First-principles data

We ran r2SCAN on ordered Cs₀.₅K₂.₅As in P3m1 (remark: doubtful) and found that its direction-averaged hole mass m_h (harmonic mean) is 1.967 m_0.
When TlAt in Fm3̄m is calculated with PBEsol+SOC, the direction-averaged hole mass m_h (harmonic mean) is 0.160 m_0, the G_VRH is 6.72 GPa, the VRH Young's modulus is 17.92 GPa, the c11 is 46.10 GPa and the c12 is 3.98 GPa.
When MgHgS2 in P3m1 (at 2 GPa) is calculated with PBEsol, the direction-averaged hole mass m_h (harmonic mean) is 0.319 m_0.
When PbAs₂O₆ in P3̄1m (at the lattice parameters of PbV₂O₆) is calculated with rMS-RPBEl, the direction-averaged hole mass m_h (harmonic mean) is 0.616 m_0.
We ran PBEsol on Na₂Ta₂Se₃S in P3m1 (+2% (0001) biaxial strain, out-of-plane dimension fixed) and found that its direction-averaged hole mass m_h (harmonic mean) is 0.697 m_0, its E_strain is 8.631 meV atom⁻¹ and its direction-averaged in-plane stress σ_ip (positive for tension) is 3.634 GPa.
When CsLaSn₂O₆ in P4/mmm is calculated with r2SCAN (remark: doubtful), the direction-averaged hole mass m_h (harmonic mean) is 2.156 m_0.
When NaLiHfF₆ in P312 is calculated with TPSS (remark: doubtful), the direction-averaged hole mass m_h (harmonic mean) is 2.417 m_0.
When SnTeSe₄ in C2/m is calculated with r2SCAN+D3(BJ), the direction-averaged hole mass m_h (harmonic mean) is 0.421 m_0, the G_VRH is 17.31 GPa, the VRH Young's modulus is 43.73 GPa and the Hill-averaged Poisson ratio is 0.263.
We ran PBEsol on Rb₂GeClBr₃ in Immm and found that its direction-averaged hole mass m_h (harmonic mean) is 0.148 m_0, its G_VRH is 8.54 GPa, its VRH Young's modulus is 22.34 GPa, its median energy of optical excitations is 5.027 eV and its Hill-averaged Poisson ratio is 0.307.
We ran PBEsol+D3(BJ) on 2H delafossite AgAlO₂ (under +6.75% shear between [0001] and [112̄0]) (remark: doubtful) and found that its direction-averaged hole mass m_h (harmonic mean) is 3.722 m_0.
We ran rev-vdW-DF2 on NaSr₂Pb₂B₃N₆ in Fmmm (remark: doubtful) and found that its direction-averaged hole mass m_h (harmonic mean) is 0.561 m_0.
When C₆H₁₈Si₂Po in C2/c is calculated with SG4, the direction-averaged hole mass m_h (harmonic mean) is 2.803 m_0.
When RbGaTe₂ in Ama2 is calculated with WC, the direction-averaged hole mass m_h (harmonic mean) is 0.959 m_0.
When γ-SeO2 in Pmc21 (+5.4% shear strain between [001] and [100]) is calculated with r2SCAN+D3(BJ), the direction-averaged hole mass m_h (harmonic mean) is 2.646 m_0, the E_strain is 1.500 meV atom⁻¹ and the σ_shear is 0.610 GPa.
When Mo₃S₄Se₂ in Cm (external pressure of 2 GPa) is calculated with GFN1-xTB (tight binding) (remark: doubtful: it relaxed to a cell whose proportions differ from the given one's by over 8%), the direction-averaged hole mass m_h (harmonic mean) is 1.053 m_0.
We ran r2SCAN+D3(BJ) on S in C2/c (-0.75% biaxial strain in the (100) plane) and found that its direction-averaged hole mass m_h (harmonic mean) is 1.934 m_0, its E_strain is 0.199 meV atom⁻¹ and its direction-averaged in-plane stress σ_ip (positive for tension) is -0.113 GPa.
We ran GLLB-SC on Li₂ZnBr₂I₂ in P1 (+2% strain along [010], no Poisson relaxation) and found that its direction-averaged hole mass m_h (harmonic mean) is 1.423 m_0.
When Ag₂MgSiO₄ in I4̄ (external pressure of 6 GPa) is calculated with WC (remark: doubtful), the direction-averaged hole mass m_h (harmonic mean) is 2.422 m_0.
When C₆H₁₂N₂S₄ in P1̄ (external pressure of 1 GPa) is calculated with HISS (remark: doubtful), the direction-averaged hole mass m_h (harmonic mean) is 1.705 m_0.
We ran LAK on Ge₂H₁₂B₂N₂ in P2₁/c (external pressure of 4 GPa) and found that its direction-averaged hole mass m_h (harmonic mean) is 1.372 m_0.
When C₇H₇ClO₄ in P1̄ (+1.5% biaxial strain parallel to (010)) is calculated with rVV10 (remark: doubtful), the direction-averaged hole mass m_h (harmonic mean) is 4.954 m_0.
When Li₂Si₃O₇ in Pbcm (-1.6% uniaxial strain parallel to [100]) is calculated with r2SCAN+rVV10 (remark: doubtful), the direction-averaged hole mass m_h (harmonic mean) is 5.142 m_0.
When Lu₂SSe₂ in Immm is calculated with TASK, the direction-averaged hole mass m_h (harmonic mean) is 0.436 m_0.
When MgSc₂SiO₆ in P6̄m2 is calculated with optPBE-vdW, the direction-averaged hole mass m_h (harmonic mean) is 1.941 m_0.